Calculated properties

Crystal  Symmetry  Method  Energy of mixing from KGaH and RbGaH in the R-3m structure [meV/atom]
RbK₃Ga₄H₄  Pm  SOGGA  1.405